Simulation summary

HSE06 gives Al₆O₁₂Te (R3̄) a bulk modulus B0 of 237 GPa.